DFT results

[r2SCAN] Nb3Cu gate electrode on a-Al2O3 (remark: a learned potential made the glass): work function of the parted electrode = 3.962 eV, unrelaxed work of separation = 2.092 J/m²
[r2SCAN] crystalline VN gate electrode on a-ZrO2, interfacial oxygen 7 nm⁻² (remark: a learned potential made the glass): work function of the parted electrode = 6.690 eV
[r2SCAN] largely disordered BeIr gate electrode on a-Al2O3, interfacial oxygen 2 nm⁻² (remark: a learned potential made the glass): work function of the parted electrode = 4.731 eV, unrelaxed work of separation = 2.771 J/m²
[r2SCAN] Ir3Nb gate electrode on a-ZrO2 (remark: a learned potential made the glass): work function of the parted electrode = 4.450 eV, unrelaxed work of separation = 2.777 J/m²